HfSn<sub>3</sub>S<sub>6</sub>Se<sub>2</sub> (C2, monoclinic) by GGA-PBEsol (remark: doubtful: the gap is so narrow that the bands may be inverted) → effective mass of electrons 0.33 m0